Computed values

r2SCAN+rVV10 gives ZrCl4 at the mono-H-terminated Ge(111) surface, one H per topmost Ge (intact molecule, surface coverage 0.80 nm^-2) a length of the shortest adsorbate-to-surface Zr-H bond of 2.38 Å and a largest change in Zr-Cl bond length on adsorption of 0.017 Å.